DFT results

SevenNet-l3i5 (machine-learned potential) predicts that the Cu-Co-Ni compound Cu3Co2Ni (No. 123) has a minimum optical phonon frequency ω_min at the Γ point (imaginary modes negative) of 98.60 1/cm.

DFT-LDA gives LiBSe2 (No. 156) (-1.5% biaxial strain in the (0001) plane) a minimum optical phonon frequency ω_min at the Γ point (imaginary modes negative) of 61.16 1/cm.

DFT (PBEsol) predicts that Mg3SSeTe (No. 156) has a minimum optical phonon frequency ω_min at the Γ point (imaginary modes negative) of 22.60 1/cm, an ε∞ (isotropic average) of 4.977 and a static refractive index n(0) averaged over directions of 2.231.

r2SCAN meta-GGA predicts that Li2PdAu (Fm-3m) has a minimum optical phonon frequency ω_min at the Γ point (imaginary modes negative) of 112.4 1/cm.

MACE-MPA-0 (machine-learned potential) predicts that TiWMoSi6 (Fmm2) has a minimum optical phonon frequency ω_min at the Γ point (imaginary modes negative) of 137.1 1/cm.

DFT (PBEsol) gives ordered Ta0.5Nb0.5As (No. 44) (+0.5% biaxial strain in the (001) plane) a minimum optical phonon frequency ω_min at the Γ point (imaginary modes negative) of 132.6 1/cm.

MACE-MPA-0 (machine-learned potential) predicts that Ni3In (Pm-3m) has a minimum optical phonon frequency ω_min at the Γ point (imaginary modes negative) of 119.7 1/cm.

DFT-LDA predicts that cubic lanthanum aluminum oxide (No. 221) has a minimum optical phonon frequency ω_min at the Γ point (imaginary modes negative) of 162.2 1/cm.

DFT (PBEsol) gives thorium platinum silicide (ThPt2Si2) (No. 139) (-3.6% biaxial strain in the (100) plane, other dimensions held) a minimum optical phonon frequency ω_min at the Γ point (imaginary modes negative) of 58.70 1/cm.

DFT (PBE) gives lithium bismuth niobium oxide (Li2BiNbO6) (No. 148) a minimum optical phonon frequency ω_min at the Γ point (imaginary modes negative) of 116.2 1/cm.

DFT (PBE) predicts that bismuth antimonate (No. 65) (+2.4% uniaxial strain along [001]) has a minimum optical phonon frequency ω_min at the Γ point (imaginary modes negative) of 78.03 1/cm and an ε∞ (isotropic average) of 6.606.

DFT-LDA predicts that 1T-titanium(IV) selenide (+1.6% biaxial strain in the (0001) plane) has a minimum optical phonon frequency ω_min at the Γ point (imaginary modes negative) of 142.4 1/cm.

SevenNet-l3i5 (machine-learned potential) gives GeGa2Te4 (No. 119) a minimum optical phonon frequency ω_min at the Γ point (imaginary modes negative) of -61.81 1/cm.

DFT (PBE) predicts that zinc-blende aluminium phosphide (-1% biaxial strain in the (110) plane) has a minimum optical phonon frequency ω_min at the Γ point (imaginary modes negative) of 431.7 1/cm.

r2SCAN meta-GGA gives ordered Sn0.5Ge0.5O2 (No. 13) (-2.4% biaxial strain in the (100) plane) a minimum optical phonon frequency ω_min at the Γ point (imaginary modes negative) of 160.6 1/cm, an ε∞ (isotropic average) of 4.110 and a static refractive index n(0) averaged over directions of 2.027.

DFT (PBEsol) gives ordered Cd0.8Hg0.2S (No. 44) (+3% biaxial strain in the (001) plane) a minimum optical phonon frequency ω_min at the Γ point (imaginary modes negative) of 31.92 1/cm.